According to HSE06, Lu3BiSe2 [P-3m1] has a calculated SOC-corrected band gap of 0.00 eV.
According to r²SCAN, La2TiIr4P3 [P-4m2, No. 115] has a calculated SOC-corrected band gap of 0.00 eV.
According to r²SCAN, ScTi2Sn [Cmcm, No. 63] has a calculated SOC-corrected band gap of 0.00 eV.
According to r²SCAN, SrRuIrB2 [I-4m2] has a calculated SOC-corrected band gap of 0.00 eV.
According to r²SCAN, Nb4SnB2P [P-6m2, No. 187] has a calculated SOC-corrected band gap of 0.00 eV.
At the r²SCAN level, La4CoPt [C2/c, No. 15] shows a calculated SOC-corrected band gap of 0.00 eV.
At the r²SCAN+rVV10 level, AgSbTe [C2/m] shows a calculated SOC-corrected band gap of 0.00 eV.
At the r²SCAN level, MgIn6Sn [P4/mmm, No. 123] shows a calculated SOC-corrected band gap of 0.00 eV.
At the r²SCAN level, MgMoPt6 [P4/mmm, No. 123] shows a calculated SOC-corrected band gap of 0.00 eV.
At the r²SCAN level, HfZrTi [P63/mmc, No. 194] shows a calculated SOC-corrected band gap of 0.00 eV.
According to r²SCAN, Tb5Au2Sb [I4/mcm, No. 140] (remark: 4f levels left out) has a calculated SOC-corrected band gap of 0.00 eV.
According to HSE06, ordered In0.875Al0.125As [F-43m, No. 216] has a calculated SOC-corrected band gap of 0.58 eV.